## Be4SeS3 [P-43m]
DFT-PBEsol results
highest zone-centre vibration of the computed cell: 657.5 cm⁻¹
energy of mixing from BeSe and BeS in the F-43m structure: 11.68 meV/atom

## AsSbSeTe2 [C2], Br replacing Se (Br_Se) (next to 2 As and 4 Sb), 1 of 6 replaced
DFT-PBE results
density of states within about 0.4 eV of the Fermi level: 0.483 states/eV per atom

## calcite-type sodium nitrate, neutral N-site vacancy (V_N), 30-atom simulation cell, with respect to the elemental phases
DFT-r2SCAN results
defect formation energy: 2.95 eV

## InAlN2 [Pmn21], (010) surface, 11.8 Å film
DFT (LDA) results
calculated band gap: 0.00 eV
measured: Al0.5In0.5N (alloy, wurtzite, P63mc): optical gap 2.56 eV (film, sputtered on sapphire, degenerate n-type 10^20-10^21 cm-3, Burstein-Moss shifted)

## zircon (ZrSiO4), (1 1 0) face, thickness t = 7.0 Å
rigid-ion Morse (force field) results
surface energy: 2.28 J/m²

## K3SO2 [P3]
PBE+D2 results
remark: doubtful: it includes the strain energy of another functional's geometry
energy of formation: -1.17 eV per atom

## magnesium germanium nitride [R-3m], neutral Mg-site vacancy (V_Mg), 28 atoms/cell
DFT-PBE results
remark: doubtful: the run may have ended in a false, metastable or unconverged electronic or spin state
net spin moment of the cell: 2.022 μB
largest spin moment on one atom: 0.141 μB

## Ca3BN3 [P4/mmm], (1 1 0) face, thickness t = 12.5 Å
DFT-PBEsol results
calculated band gap: 0.68 eV